Computed values

Tl₂PdSr (Cmcm, No. 63), r2SCAN structure, axes a < c < b
functional: r²SCAN+SOC
specific Sharvin conductance, (111) plane: 0.439 ×10¹⁵ S/m²

bond breaking in a free HfF molecule to give neutral Hf and F atoms
functional: PBE0-D3(BJ)//ωB97X-D3(BJ)
remark: not checked against measurements; an atom's spin-orbit lowering may be too small
dissociation energy at 0 K: 6.75 eV

Ta(NH)I₂(ads) → Ta(NH)I(ads) + I(ads) on ε-TaN(10-11) (N termination)
functional: harmonic transition-state theory on rev-vdW-DF2
remark: this method missed its lab check on barriers
log10(k_1/s⁻¹), forward step, T = 200 °C: 9.9
log10(k_1/s⁻¹), forward step, T = 300 °C: 10.3
log10(k_1/s⁻¹), forward step, T = 400 °C: 10.6
log10(k_rev/s⁻¹) at 300 °C, per site at unit coverages: 9.6

a-In–Ga–Zn–O with cation ratio In:Ga:Zn = 4:2:3, O atom (bonded to 1 In and 2 Zn; 2.61 Å from the defect) at interstitial H (charge -1; as H on metal; nearest metals Zn at 1.7 Å, In at 2.0 Å, Zn at 2.4 Å, Ga at 3.2 Å and In at 3.2 Å)
functional: DFT-r2SCAN
remark: such values missed their lab check; a learned potential made the glass; usually not the lowest form at this charge
¹⁷O C_Q: 4.00 MHz
EFG asymmetry parameter η: 0.23

the gas-phase dissociative ionization e⁻ + AuH → Au⁺ + H + 2 e⁻
functional: r²SCAN-D4//ωB97X-D3(BJ)
remark: not checked against measurements
thermodynamic threshold energy at 0 K: 12.82 eV

CO adsorbed on Si(111), with one H on each top Si atom, coverage 0.87 per nm², intact
functional: r²SCAN+rVV10
slab deformation energy: 0.00 eV
ΔE_def of the adsorbate: 0.00 eV
adsorbate-slab interaction energy, excluding deformation energies: -0.07 eV
nonlocal dispersion contribution to the adsorption energy: -0.06 eV
adsorption ΔZPE: 0.01 eV
highest harmonic ν̃ of the adsorbate: 2190 cm^-1

+2 charged peroxide defect (self-trapped holes) in amorphous indium gallium zinc oxide (In:Ga:Zn = 2:1:1), on atoms within a few Å of an O site at the top of the valence band, originally bonded to Zn at 1.98 Å, In at 2.15 Å, In at 2.17 Å, In at 2.32 Å
functional: HISS
remark: a learned potential made the glass; not checked against measurements, and a related check on crystals missed; a single hole may be bound too weakly; one site in one model; a lower form of another sort isn't counted
effective two-electron correlation energy (U_eff): -1.21 eV

vacancy-compensated Co-doped Pca2₁ Hf₀.₅Zr₀.₅O₂, Co on 6.25% of cation sites and vacancies on 3.12% of O sites, stress-free, one quasi-random Hf15Zr15Co2O62 cell
functional: DFT-r2SCAN
remark: not checked against measurements
⟨ε_∞⟩: 4.84